Calculated properties

[LDA] ordered In₀.₆₂₅Ga₀.₃₇₅Te (space group I4/mmm, No. 139), neutral missing indium atom (site 1 of 2), relative to the pure elements, supercell of 32 atoms (remark: doubtful: it includes the strain energy of another functional's geometry): E_form = 0.9 eV
[HSE06] Ba₂CdSb₂(100) slab (space group Cmc2₁, No. 36), 9.7 Å thick: calculated direct band gap = 1.100 eV
[r2SCAN+SOC] Y₅Rh₂Au (space group Fmmm, No. 69), neutral missing rhodium atom, relative to the pure elements, supercell of 32 atoms (remark: doubtful: it includes the strain energy of another functional's geometry): E_form = 2.5 eV
[SevenNet-l3i5 (machine-learned potential)] Cu₂InGaO₄ (space group P3̄m1, No. 164), neutral copper self-interstitial, relative to the pure elements, supercell of 32 atoms: E_form = 2.1 eV
[SG4] RuIr₃ (space group P6₃/mmc, No. 194): near-Fermi-level density of states (DOS, window half-width ≈ 0.2 eV) = 1.092 states/eV per atom
[HSE06] Pb5ZnS5Te (space group P1), neutral H interstitial, 24-atom cell, from the pure elements (remark: doubtful: it includes the strain energy of another functional's geometry): E_form = 1.0 eV
[HSE06] Sc₂GeO₅ (space group C2/c, No. 15), neutral missing scandium atom (site 3 of 3), 48-site supercell (remark: doubtful: two programs disagree under PBEsol): calculated largest spacing between adjacent energy levels near the Fermi level = 3.434 eV, cell spin magnetic moment = 3 μB
[HSE06] Cs₂ScAgF₆ (space group Fm3̄m, No. 225), neutral silver self-interstitial, 40-site supercell: calculated largest spacing between adjacent energy levels near the Fermi level = 3.947 eV, calculated electronic gap between occupied and empty levels = 0.751 eV, cell spin magnetic moment = 1 μB, largest atomic spin magnetic moment = 0.115 μB
[r2SCAN] SrY₃In₄ (space group P4/mmm, No. 123): unit cell dimension a = 5.397 Å, unit-cell parameter c = 7.658 Å
[MACE-MPA-0 (machine-learned potential)] Ag₂Cr₂TiSe₆(101̄1) slab (space group P3̄1m, No. 162), 8.3 Å thick: surface formation energy = 0.3 J/m2
[r2SCAN+D3(BJ)-ATM] TiRhP (space group P31m, No. 157), substitutional selenium impurity at the phosphorus site (next to 6 Rh and 3 Ti), substituted fraction x = 1/9: ΔE_sub = 1.4 eV
[LDA] Ga2Sn2Bi (space group I4/mmm): near-Fermi-level density of states (DOS, window half-width ≈ 0.4 eV) = 0.538 states/eV per atom
[PBEsol] Na2LiCoH6 (space group Fm-3m), (110) surface, 7.4 Å film: electron affinity (EA) = 2.8 eV
[TASK] WCrB (space group Immm), (100) surface, 7.6 Å film: calculated bandgap = 0.0 eV
[r2SCAN] Zr3PtNiAuZn3 (space group P3), neutral Au-on-Zr antisite, 27-atom cell, from the pure elements: E_form = 1.7 eV
[r2SCAN+rVV10] CdI2 (space group P-3m1), Cl substituting for I (site 2 of 5), 1 in 30 (remark: doubtful: it includes the strain energy of another functional's geometry): ΔE_sub = -0.5 eV